Simulation summary

[DFT-r2SCAN] Li2NbF6 (P-31m), (10-11) surface, ending in F over F and Li: calculated forbidden gap width at the crystal surface = 0.53 eV
[DFT-r2SCAN] scheelite-type KTcO4, (110) face, O-terminated, with O beneath: perpendicular relaxation of the outermost oxygen atoms away from the slab's central plane = -0.06 Å
[r2SCAN with HSE06 band edges] BiSb3O9 (P21/m), Si on Sb's site, site 4f at 0.47 0.01 0.7: full width at half maximum of the emission band at 300 K for electron capture at charge 0 = 0.67 eV
[DFT-HSE06] Ga3AlO6 (R-3), Mg on Al's site (remark: further charges may be stable): ε(1+/1-) − E_v = 0.76 eV, E_c − ε(1+/1-) = 4.53 eV